First-principles data

Crystal  Space group  System  Functional  Result
Cl2H2MgO(001)  #62  16.9 Å film  PBEsol+D3(BJ)  VBM depth below vacuum 5.39 eV
Na2ThAs2  P-3m1  -  r2SCAN+SOC  conduction-band effective mass 0.63 m_0